Calculated properties

crystal & space group & functional & result \\
\hline
V12RhAl3 & Pmmm, no. 47 & r²SCAN & mean Bader basin volume (V) 12.7 Å³; mean Bader basin volume (Rh) 20.3 Å³; mean Bader basin volume (Al) 14.6 Å³ \\
AgZn6Ga2 & Immm, no. 71 & r²SCAN & mean Bader basin volume (Ag) 19.1 Å³; mean Bader basin volume (Zn) 15.4 Å³; mean Bader basin volume (Ga) 17.9 Å³ \\
Y4InTe2Se & P2/m, no. 10 & r2SCAN+rVV10 & mean Bader basin volume (Y) 17.2 Å³; mean Bader basin volume (In) 39.9 Å³; mean Bader basin volume (Te) 40.7 Å³; mean Bader basin volume (Se) 33.8 Å³ \\
Ag5SbS4 & Immm, no. 71 & r²SCAN & mean Bader basin volume (Ag) 20.6 Å³; mean Bader basin volume (Sb) 19.6 Å³; mean Bader basin volume (S) 21.9 Å³ \\
Rh3InPbS2 & R-3m, no. 166 & r²SCAN & mean Bader basin volume (Rh) 16.7 Å³; mean Bader basin volume (In) 18.2 Å³; mean Bader basin volume (Pb) 21.0 Å³; mean Bader basin volume (S) 19.7 Å³ \\
Ba2MnN3 & Cmce, no. 64 & r²SCAN & mean Bader basin volume (Ba) 24.7 Å³; mean Bader basin volume (Mn) 8.4 Å³; mean Bader basin volume (N) 16.4 Å³ \\
TaCrIr2 & P4/mmm, no. 123 & r²SCAN & mean Bader basin volume (Ta) 12.2 Å³; mean Bader basin volume (Cr) 9.8 Å³; mean Bader basin volume (Ir) 18.7 Å³ \\
YbAg3Al2 & Cmmm, no. 65 & r²SCAN & mean Bader basin volume (Yb) 17.5 Å³; mean Bader basin volume (Ag) 22.7 Å³; mean Bader basin volume (Al) 14.8 Å³ \\
Sr2CaS3 & P-3m1, no. 164 & r2SCAN+rVV10 & mean Bader basin volume (Sr) 18.5 Å³; mean Bader basin volume (Ca) 13.7 Å³; mean Bader basin volume (S) 34.5 Å³ \\
Mg3CrH8 & P2_12_12_1, no. 19 & r²SCAN & mean Bader basin volume (Mg) 5.7 Å³; mean Bader basin volume (Cr) 10.9 Å³; mean Bader basin volume (H) 8.6 Å³ \\
SnTe (stannous telluride) & P6_3/mmc, no. 194 & r2SCAN+rVV10 & mean Bader basin volume (Sn) 26.0 Å³; mean Bader basin volume (Te) 38.4 Å³ \\
orthorhombic holmium manganite & - & r2SCAN+U & mean Bader basin volume (Ho) 12.5 Å³; mean Bader basin volume (Mn) 7.7 Å³; mean Bader basin volume (O) 12.0 Å³ \\
NaBaCoF6 & P2_1/c, no. 14 & r2SCAN+U & mean Bader basin volume (Na) 8.5 Å³; mean Bader basin volume (Ba) 24.2 Å³; mean Bader basin volume (Co) 7.2 Å³; mean Bader basin volume (F) 15.6 Å³ \\
Pd12AuSn3 & P4/mmm, no. 123 & r²SCAN & mean Bader basin volume (Pd) 15.9 Å³; mean Bader basin volume (Au) 17.7 Å³; mean Bader basin volume (Sn) 15.4 Å³ \\
EuV(PO4)2 & C2/m, no. 12 & r2SCAN+U & mean Bader basin volume (Eu) 16.9 Å³; mean Bader basin volume (V) 7.4 Å³; mean Bader basin volume (P) 2.8 Å³; mean Bader basin volume (O) 14.6 Å³ \\
Ba2Ca2Bi2O & I4/mmm, no. 139 & r2SCAN+rVV10 & mean Bader basin volume (Ba) 30.1 Å³; mean Bader basin volume (Ca) 14.4 Å³; mean Bader basin volume (Bi) 55.0 Å³; mean Bader basin volume (O) 17.9 Å³ \\
Mg3Cu8Ge & R3m, no. 160 & r²SCAN & mean Bader basin volume (Mg) 6.0 Å³; mean Bader basin volume (Cu) 15.9 Å³; mean Bader basin volume (Ge) 20.4 Å³ \\
Sc2Sn5 & Pmmn, no. 59 & r²SCAN & mean Bader basin volume (Sc) 13.0 Å³; mean Bader basin volume (Sn) 28.6 Å³ \\
Zr4PdGa & P4/mcc, no. 124 & r²SCAN & mean Bader basin volume (Zr) 19.3 Å³; mean Bader basin volume (Pd) 22.5 Å³; mean Bader basin volume (Ga) 22.0 Å³ \\
V4Rh4Ir5 & I4/m, no. 87 & r²SCAN & mean Bader basin volume (V) 8.8 Å³; mean Bader basin volume (Rh) 15.2 Å³; mean Bader basin volume (Ir) 16.5 Å³ \\
Ca6Pd2Si & P-62m, no. 189 & r²SCAN & mean Bader basin volume (Ca) 16.7 Å³; mean Bader basin volume (Pd) 48.7 Å³; mean Bader basin volume (Si) 49.6 Å³ \\
YAgSnS3 & Pnma, no. 62 & r²SCAN & mean Bader basin volume (Ag) 21.3 Å³; mean Bader basin volume (Y) 15.0 Å³; mean Bader basin volume (Sn) 25.0 Å³; mean Bader basin volume (S) 27.8 Å³ \\
Cs8I5Br3 & R-3m, no. 166 & r2SCAN+rVV10 & mean Bader basin volume (Cs) 41.9 Å³; mean Bader basin volume (I) 63.1 Å³; mean Bader basin volume (Br) 50.3 Å³ \\
Ag2CuAl & P4mm & r²SCAN & mean Bader basin volume (Ag) 18.0 Å³; mean Bader basin volume (Cu) 15.7 Å³; mean Bader basin volume (Al) 8.8 Å³ \\